Calculated properties

As₄CuFe₃Sr₂(113) surface (space group P4₂/mcm)
functional: DFT (r2SCAN)
workfunction: 3.8 eV

Al₃Lu₂Os(112̄2) surface (space group P6₃/mmc)
functional: DFT (r2SCAN)
workfunction: 3.7 eV

BaBi₂Rh₂(101̄) surface (space group P2₁/m)
functional: r2SCAN+rVV10
workfunction: 3.0 eV

B₂CaNi₃(112̄1) surface (space group P6/mmm), spin-unpolarized
functional: DFT (PBEsol)
workfunction: 3.7 eV